* rhombohedral IrRbSe2 (R-3m): DFT-HSE06 atomic volume 24.0 A^3/atom
* hexagonal Sn2InFe3 (P6/mmm): rev-vdW-DF2 (remark: not the ground state) atomic volume 17.6 A^3/atom
* rhombohedral Pb3Mg2S5 (R-3m): optB86b-vdW atomic volume 22.7 A^3/atom
* trigonal Zn5MgS4Se2 (P3m1): DFT (LDA) atomic volume 20.3 A^3/atom